Computed values

We ran HISS on vacant N site near the boundary between Si3N4 and GaN(1-100) (3.4 Å from interface 2 on the GaN side, site with 4 Ga neighbors) (remark: one site in one model; shallow levels aren't counted) and found that its thermodynamically stable charge state for EF at the GaN valence band maximum is 1 e and its stable charge state at the CBM of GaN is -1 e.